Computed values

compound  case  theory  remark  result
amorphous oxide with a metal composition of In:Ga:Zn = 3:1:2  nearest metal to an H on metal at interstitial H (charge -1)  r²SCAN  such values missed their lab check, which had only other elements; a learned potential made the glass; some sites include a lasting rearrangement of the glass; most sites probably have a lower form  site-averaged magnitude of C_Q for ¹¹⁵In (8 sites with In in that position) 356 MHz; minimum magnitude of the ¹¹⁵In quadrupolar coupling constant C_Q over 8 In sites 203 MHz; unsigned quadrupolar coupling C_Q of the ¹¹⁵In nucleus, greatest value among 8 sites where the species is In 575 MHz; spread (1 s.d.) in the absolute value of the nuclear quadrupole coupling constant C_Q of ¹¹⁵In among 8 sites where the atom is indium 129 MHz; size of the quadrupole coupling C_Q of ¹¹⁵In (mean over the 3 sites where it's bonded to 4 O and 1 H) 346 MHz; size of the quadrupole coupling C_Q of ¹¹⁵In (mean over the 5 sites where it's bonded to 5 O and 1 H) 362 MHz
amorphous oxide with a metal composition of In:Ga:Zn = 4:2:3  metal with a share of the trapped electrons at an O vacancy holding one H (charge -1; with two electrons trapped on metals)  LAK on r2SCAN geometries  such values missed their lab check, which had only other elements; a learned potential made the glass; most sites may ionize in a larger cell; some sites include a lasting rearrangement of the glass; most sites are probably less stable than at charge +1  average absolute ¹¹⁵In quadrupole coupling constant C_Q for the 7 sites where In is bonded to 4 O 244 MHz
low-density a-InGaZnO4 model with ρ = 5.24 g·cm⁻³  metal atom (of those within 4 Å) whose 1s level changes most at an O vacancy (charge +2)  LAK on r2SCAN geometries  such values missed their lab check, which had only other elements; a learned potential made the glass; some sites aren't minima in HSE06; some sites include a lasting rearrangement of the glass  site-averaged magnitude of C_Q for ¹¹⁵In (5 sites with In in that position) 383 MHz; minimum magnitude of the ¹¹⁵In quadrupolar coupling constant C_Q over 5 In sites 280 MHz; unsigned quadrupolar coupling C_Q of the ¹¹⁵In nucleus, greatest value among 5 sites where the species is In 650 MHz; spread (1 s.d.) in the absolute value of the nuclear quadrupole coupling constant C_Q of ¹¹⁵In among 5 sites where the atom is indium 153 MHz
amorphous oxide with a metal composition of In:Ga:Zn = 1:1:4  metal atom (of those within 4 Å) whose 1s level changes most at an O vacancy (charge +2)  LAK on r2SCAN geometries  such values missed their lab check, which had only other elements; a learned potential made the glass; some sites include a lasting rearrangement of the glass  site-averaged magnitude of C_Q for ¹¹⁵In (4 sites with In in that position) 256 MHz; minimum magnitude of the ¹¹⁵In quadrupolar coupling constant C_Q over 4 In sites 185 MHz; unsigned quadrupolar coupling C_Q of the ¹¹⁵In nucleus, greatest value among 4 sites where the species is In 328 MHz; spread (1 s.d.) in the absolute value of the nuclear quadrupole coupling constant C_Q of ¹¹⁵In among 4 sites where the atom is indium 72 MHz
amorphous oxide with a metal composition of In:Ga:Zn = 3:1:1  metal with a share of the trapped electrons at an O vacancy holding one H (charge -1; with two electrons trapped on metals)  HSE06 on r2SCAN geometries  such values missed their lab check, which had only other elements; a learned potential made the glass; most sites may ionize in a larger cell; some sites include a lasting rearrangement of the glass; most sites are probably less stable than at charge +1  site-averaged magnitude of C_Q for ¹¹⁵In (10 sites with In in that position) 263 MHz; minimum magnitude of the ¹¹⁵In quadrupolar coupling constant C_Q over 10 In sites 182 MHz; unsigned quadrupolar coupling C_Q of the ¹¹⁵In nucleus, greatest value among 10 sites where the species is In 343 MHz; spread (1 s.d.) in the absolute value of the nuclear quadrupole coupling constant C_Q of ¹¹⁵In among 10 sites where the atom is indium 49 MHz
glassy In2O3  metal with a share of the trapped electrons at an O vacancy (charge 0)  r²SCAN  such values missed their lab check, which had only other elements; a learned potential made the glass; most sites may ionize in a larger cell; some sites aren't minima in HSE06; some sites include a lasting rearrangement of the glass  average absolute ¹¹⁵In quadrupole coupling constant C_Q for the 6 sites where In is bonded to 5 O 196 MHz
amorphous oxide with a metal composition of In:Ga:Zn = 2:1:2  nearest metal to an H on metal at an O vacancy holding one H (charge -1; with two electrons trapped on metals)  HSE06 on r2SCAN geometries  such values missed their lab check, which had only other elements; a learned potential made the glass; most sites may ionize in a larger cell; some sites aren't minima in HSE06; some sites include a lasting rearrangement of the glass; most sites are probably less stable than at charge +1  site-averaged magnitude of C_Q for ¹¹⁵In (5 sites with In in that position) 309 MHz; minimum magnitude of the ¹¹⁵In quadrupolar coupling constant C_Q over 5 In sites 181 MHz; unsigned quadrupolar coupling C_Q of the ¹¹⁵In nucleus, greatest value among 5 sites where the species is In 523 MHz; spread (1 s.d.) in the absolute value of the nuclear quadrupole coupling constant C_Q of ¹¹⁵In among 5 sites where the atom is indium 143 MHz
amorphous In-Ga-O with In:Ga = 1:2  nearest metal to an H on metal at interstitial H (charge -1)  HSE06 on r2SCAN geometries  such values missed their lab check, which had only other elements; a learned potential made the glass; some sites include a lasting rearrangement of the glass; most sites probably have a lower form  site-averaged magnitude of C_Q for ¹¹⁵In (4 sites with In in that position) 271 MHz; minimum magnitude of the ¹¹⁵In quadrupolar coupling constant C_Q over 4 In sites 213 MHz; unsigned quadrupolar coupling C_Q of the ¹¹⁵In nucleus, greatest value among 4 sites where the species is In 384 MHz; spread (1 s.d.) in the absolute value of the nuclear quadrupole coupling constant C_Q of ¹¹⁵In among 4 sites where the atom is indium 79 MHz
amorphous In-Ga-O with In:Ga = 2:1  metal with a share of the trapped electrons at an O vacancy (charge 0)  LAK on r2SCAN geometries  such values missed their lab check, which had only other elements; a learned potential made the glass; some sites may ionize in a larger cell; some sites include a lasting rearrangement of the glass  site-averaged magnitude of C_Q for ¹¹⁵In (10 sites with In in that position) 232 MHz; minimum magnitude of the ¹¹⁵In quadrupolar coupling constant C_Q over 10 In sites 75 MHz; unsigned quadrupolar coupling C_Q of the ¹¹⁵In nucleus, greatest value among 10 sites where the species is In 401 MHz; spread (1 s.d.) in the absolute value of the nuclear quadrupole coupling constant C_Q of ¹¹⁵In among 10 sites where the atom is indium 95 MHz; average absolute ¹¹⁵In quadrupole coupling constant C_Q for the 5 sites where In is bonded to 4 O 253 MHz; average absolute ¹¹⁵In quadrupole coupling constant C_Q for the 4 sites where In is bonded to 5 O 187 MHz
amorphous oxide with a metal composition of In:Ga:Zn = 3:2:1  nearest metal to an H on metal at an O vacancy holding one H (charge -1; with two electrons trapped on metals)  HSE06 on r2SCAN geometries  such values missed their lab check, which had only other elements; a learned potential made the glass; most sites may ionize in a larger cell; some sites include a lasting rearrangement of the glass; most sites are probably less stable than at charge +1  site-averaged magnitude of C_Q for ¹¹⁵In (4 sites with In in that position) 253 MHz; minimum magnitude of the ¹¹⁵In quadrupolar coupling constant C_Q over 4 In sites 117 MHz; unsigned quadrupolar coupling C_Q of the ¹¹⁵In nucleus, greatest value among 4 sites where the species is In 394 MHz; spread (1 s.d.) in the absolute value of the nuclear quadrupole coupling constant C_Q of ¹¹⁵In among 4 sites where the atom is indium 131 MHz
amorphous oxide with a metal composition of In:Ga:Zn = 1:2:1  metal with a share of the trapped electrons at an O vacancy holding one H (charge -1; with two electrons trapped on metals)  r²SCAN  such values missed their lab check, which had only other elements; a learned potential made the glass; some sites may ionize in a larger cell; some sites aren't minima in HSE06; some sites include a lasting rearrangement of the glass; most sites are probably less stable than at charge +1  site-averaged magnitude of C_Q for ¹¹⁵In (11 sites with In in that position) 309 MHz; minimum magnitude of the ¹¹⁵In quadrupolar coupling constant C_Q over 11 In sites 108 MHz; unsigned quadrupolar coupling C_Q of the ¹¹⁵In nucleus, greatest value among 11 sites where the species is In 386 MHz; spread (1 s.d.) in the absolute value of the nuclear quadrupole coupling constant C_Q of ¹¹⁵In among 11 sites where the atom is indium 81 MHz